Calculated properties

PBEsol (partly with r²SCAN force constants) + T-matrix and Boltzmann transport predicts that interstitial Ta in 3C-SiC [F-43m] (charge +3, no free-carrier scattering, 1e20 defects/cm³) (remark: the same calculation in r2SCAN missed its lab check on dopants that give free carriers; the defect's scattering is probably a little low; from a small supercell, whose images affect the defect strongly; rough, as a distortion around the defect is nearly unstable) has a mean phonon-defect scattering rate (2 THz) of 17 ns⁻¹, a mean phonon-defect scattering rate (3 THz) of 280 ns⁻¹, a mean phonon-defect scattering rate (4 THz) of 370 ns⁻¹, a mean phonon-defect scattering rate (6 THz) of 160 ns⁻¹, a mean phonon-defect scattering rate (8 THz) of 200 ns⁻¹ and a mean phonon-defect scattering rate (12 THz) of 190 ns⁻¹.
r²SCAN + T-matrix and Boltzmann transport predicts that S on C's site in C [Fd-3m] (charge +1, 1 unpaired electron, no free-carrier scattering, 1e20 defects/cm³) (remark: this method missed its lab check on dopants that give free carriers; leaves out scattering by the defect's spin or reorientation) has a mean phonon-defect scattering rate (4 THz) of 0.87 ns⁻¹, a mean phonon-defect scattering rate (6 THz) of 5.3 ns⁻¹, a mean phonon-defect scattering rate (8 THz) of 23 ns⁻¹, a mean phonon-defect scattering rate (12 THz) of 270 ns⁻¹, a mean phonon-defect scattering rate (16 THz) of 240 ns⁻¹ and a mean phonon-defect scattering rate (24 THz) of 120 ns⁻¹.